Calculated properties

formula	space group	case	theory	remark	result	observed
orthorhombic HfWO5	Pmc21, #26	in the TiWO5 lattice	DFT-PBEsol	doubtful	hole mass (harmonic mean over directions) 4.199 m_e	-
triclinic Bi3AsO7	P-1, #2	(001)-plane biaxial strain: +1%	DFT-PBE	-	calculated smallest direct gap 2.194 eV	-
Cd2SiO4	I-42d	-	PET-OMat-S (machine-learned potential)	-	volume 14.4 Å³ per atom	-
cubic GaN	Fm-3m, #225	in the ScN lattice	DFT-PBEsol	-	shear modulus (Hill average) 63.44 GPa; Young's modulus (Hill average) 153.3 GPa; elastic constant C11 103.9 GPa; elastic constant C12 79.46 GPa; elastic constant C44 157.8 GPa; Poisson's ratio (Hill average) 0.208	GaN (P63mc): Poisson's ratio 0.23 (biaxial strain, survey of literature data, x-ray lattice strain); unstrained GaN (P63mc): shear modulus 118 GPa, Young's modulus 294 GPa
tetragonal Fe3Pt2Ni	P4/mmm, #123	-	DFT-r2SCAN	not the ground state	net moment 1.81 μB per atom	-
trigonal SiGe	P-3m1, #164	(0001)-plane biaxial strain: -1.2%	PET-OMat-S (machine-learned potential)	-	volume 21.6 Å³ per atom	-
tetragonal ZrTiN2	P4/mmm, #123	-	DFT (LDA)	-	volume 10.5 Å³ per atom	-
monoclinic TiHfSe2Te2	Pm, #6	-	PBE+D3(BJ)	-	mean distance from the Hf site to its 6 nearest neighbours 2.747 Å	-